First-principles data

We ran DFT (r2SCAN) on CdZn3Se2STe in Cm and found that its volume is 25 Å³ per atom.
When orthorhombic Cd2HgS2Se in #44 is calculated with DFT (LDA), the elastic Debye temperature is 188.9 K.
We ran DFT (r2SCAN) on trigonal CN4TaV4 in #156 and found that its volume is 9 Å³ per atom.
When tetragonal tantalum tungsten vanadium germanide TaWV2Ge2 in #99 is calculated with DFT (LDA), the theoretical band gap is 0.0 eV.